crystal	space group	case	expt.	method	result
InGaAs2	P-4m2	(100) surface, 18.7 Å film	Ga0.5In0.5As (alloy, F-43m): band gap = 0.72 eV (polycrystal, 300 K, direct, n = 5e16 to 2.5e18 cm-3, photoconductivity)	HISS	calculated band gap Eg 1.4 eV
monoclinic Mg5S2Se2Te	Cm	-	-	HSE	average distance between Se and its 6 nearest neighbours 2.745 Å; average distance between S and its 6 nearest neighbours 2.668 Å
orthorhombic CrIn2O8Sb	Cmmm	substitutional Cl impurity at the O site (next to 1 Cr), 1 of 16 replaced	-	SCAN+rVV10	total spin moment ms of the cell 3 Bohr magnetons; maximum local spin moment 1.995 Bohr magnetons
hexagonal Cu3Ir	P6_3/mmc	neutral C interstitial, Cu-rich environment, 24 atoms per supercell	-	r²SCAN	energy of formation 0.6 eV